Calculated properties

Hf(NMe2)4 adsorbed on bare tetragonal SrTiO3(001), SrO-ended, adsorbed as the whole molecule, 0.83 per square nanometre by r2SCAN+rVV10 (remark: the real surface's reconstruction is left out) => shortest C_ads–Sr_surf bond distance 3.03 Å, shortest N_ads–Sr_surf bond distance 2.69 Å, shortest H_ads–Sr_surf bond distance 2.56 Å, shortest Hf_ads–O_surf bond distance 1.93 Å, largest Hf-N bond length change upon adsorption 0.204 Å, largest C-H bond length change upon adsorption -0.012 Å